DFT results

When gaseous Al(hfac) (name: (hexafluoroacetylacetonato)aluminium) is calculated with r2SCAN-D4//ωB97X-D3(BJ) (remark: not checked against measurements), the IP_vert is 8.10 eV, the ionization energy (adiabatic) is 7.51 eV, the vertical electron affinity is 1.78 eV, the adiabatic electron affinity Eea is 2.42 eV and the vertical electron detachment energy of the anion is 2.79 eV. When gaseous SiCl(NMe2) (name: chloro(dimethylamido)silicon) is calculated with ωB97M-V//ωB97X-D3(BJ) (remark: not checked against measurements), the IP_vert is 9.15 eV, the ionization energy (adiabatic) is 8.64 eV, the adiabatic electron affinity Eea is 0.13 eV and the vertical electron detachment energy of the anion is 1.02 eV. When gaseous AlCl(NEtMe) (name: chloro(ethylmethylamido)aluminium) is calculated with ωB97M-V//ωB97X-D3(BJ) (remark: not checked against measurements), the IP_vert is 7.73 eV, the AIE (cation rearranges) is 6.45 eV, the vertical electron affinity is 1.23 eV, the adiabatic electron affinity Eea is 1.86 eV and the vertical electron detachment energy of the anion is 2.28 eV. We ran PBE0-D3(BJ)//ωB97X-D3(BJ) on gaseous WBr6 (name: tungsten hexabromide) (remark: not checked against measurements) and found that its IP_vert is 9.59 eV, its AIE (cation rearranges) is 8.83 eV, its vertical electron affinity is 3.95 eV, its adiabatic electron affinity Eea is 4.12 eV and its vertical electron detachment energy of the anion is 4.15 eV. When gaseous ReO2(NH2) (name: amidodioxorhenium) is calculated with B2GP-PLYP-D3(BJ)//ωB97X-D3(BJ) (remark: not checked against measurements), the IP_vert is 9.01 eV, the ionization energy (adiabatic) is 8.85 eV, the vertical electron affinity is 0.64 eV, the adiabatic electron affinity Eea is 1.41 eV and the vertical electron detachment energy of the anion is 2.19 eV. We ran ωB97M-V//ωB97X-D3(BJ) on gaseous SnMe2I2 (name: diiododimethyltin) (remark: not checked against measurements) and found that its IP_vert is 9.17 eV, its AIE (cation rearranges) is 8.69 eV and its adiabatic electron affinity Eea is 1.56 eV. When gaseous Hf(SH)3 (name: tris(sulfanyl)hafnium) is calculated with ωB97M-V//ωB97X-D3(BJ) (remark: not checked against measurements), the IP_vert is 7.33 eV, the ionization energy (adiabatic) is 6.98 eV, the vertical electron affinity is 1.12 eV, the EA_ad (rearranged anion structure) is 3.53 eV and the vertical electron detachment energy of the rearranged anion is 4.48 eV. We ran r2SCAN-D4//ωB97X-D3(BJ) on gaseous Rh(dmae) (name: (2-dimethylaminoethoxo)rhodium) (remark: not checked against measurements; a ground state's spin is unsure) and found that its IP_vert is 6.17 eV, its ionization energy (adiabatic) is 6.01 eV, its adiabatic electron affinity Eea is 0.61 eV and its vertical electron detachment energy of the anion is 0.72 eV. We ran ωB97M-V//ωB97X-D3(BJ) on gaseous SnF2Br (name: bromodifluorotin) (remark: not checked against measurements) and found that its IP_vert is 10.25 eV, its ionization energy (adiabatic) is 9.30 eV, its vertical electron affinity is 3.40 eV, its adiabatic electron affinity Eea is 4.09 eV and its vertical electron detachment energy of the anion is 4.49 eV. We ran r2SCAN-D4//ωB97X-D3(BJ) on gaseous AsH2(SiH3) (name: (silyl)arsine) (remark: not checked against measurements) and found that its IP_vert is 9.69 eV and its ionization energy (adiabatic) is 8.88 eV. We ran PBE0-D3(BJ)//ωB97X-D3(BJ) on gaseous ReI4 (name: rhenium tetraiodide) (remark: not checked against measurements) and found that its IP_vert is 7.54 eV, its ionization energy (adiabatic) is 7.32 eV and its adiabatic electron affinity Eea is 3.34 eV. We ran r2SCAN-D4//ωB97X-D3(BJ) on gaseous Al(C5Me5) (name: (pentamethylcyclopentadienyl)aluminium) (remark: not checked against measurements) and found that its IP_vert is 7.11 eV and its ionization energy (adiabatic) is 6.78 eV. We ran r2SCAN-D4//ωB97X-D3(BJ) on gaseous TiCp(NH2)2 (name: diamido(cyclopentadienyl)titanium) (remark: not checked against measurements) and found that its IP_vert is 6.12 eV, its ionization energy (adiabatic) is 6.07 eV, its adiabatic electron affinity Eea is 0.00 eV and its vertical electron detachment energy of the anion is 0.31 eV. We ran PBE0-D3(BJ)//ωB97X-D3(BJ) on gaseous TaCl4(OCH2CF3) (name: tetrachloro(2,2,2-trifluoroethoxo)tantalum) (remark: not checked against measurements) and found that its IP_vert is 10.73 eV, its AIE (cation rearranges) is 9.82 eV, its vertical electron affinity is 1.60 eV, its adiabatic electron affinity Eea is 2.31 eV and its vertical electron detachment energy of the anion is 2.68 eV. When gaseous Mo(iPrCp)H2 (name: dihydrido(isopropylcyclopentadienyl)molybdenum) is calculated with r2SCAN-D4//ωB97X-D3(BJ) (remark: not checked against measurements), the IP_vert is 7.49 eV, the AIE (cation rearranges) is 6.39 eV and the vertical electron affinity is 0.77 eV. We ran PBE0-D3(BJ)//ωB97X-D3(BJ) on gaseous ReO2(OMe) (name: methoxodioxorhenium) (remark: not checked against measurements) and found that its IP_vert is 9.15 eV, its ionization energy (adiabatic) is 8.94 eV, its vertical electron affinity is 1.04 eV, its adiabatic electron affinity Eea is 1.64 eV and its vertical electron detachment energy of the anion is 2.28 eV.